According to r2SCAN, tetragonal SrCu2Se4 [I4_1/a, no. 88] has an average volume per atom of 24.5 Å³/atom.
At the HSE06+D3(BJ) level, rhombohedral Sr3Bi2S4Te2 [R-3m, no. 166] shows an average electron effective mass of 0.20 m0.
At the PBEsol level, orthorhombic CaFeSi2 [Cmcm, no. 63] (at a pressure of 7.5 GPa) shows a DOS within ~0.2 eV of EF of 0.745 states/eV per atom and a maximum atom-resolved spin moment of 0.187 μB.
According to MGGAC, orthorhombic Ta3Pt [Cmmm, no. 65] (at a pressure of 8 GPa) has a DOS within ~0.2 eV of EF of 0.890 states/eV per atom and a mean carrier speed at the Fermi energy of 4.165 10⁵ m/s.
According to r2SCAN, monoclinic IrRhSi2 [P2_1/m, no. 11] (-1% isotropic strain within the (010) plane) (remark: doubtful: the average over energy may be far from the value at the Fermi level itself, and can even change the other way) has a DOS within ~0.2 eV of EF of 0.351 states/eV per atom.
At the rMS-RPBEl level, trigonal Ag2TiF6 [P-31m, no. 162] shows a calculated Eg (direct) of 2.991 eV.
According to MACE-MPA-0 (machine-learned potential), tetragonal HfPd2In [P4/mmm, no. 123] has a compression modulus of 94 GPa.
At the r2SCAN level, monoclinic Au2InGa4 [C2/m, no. 12] (remark: doubtful: it includes the strain energy of another functional's geometry) shows an E_form of -0.04 eV atom⁻¹.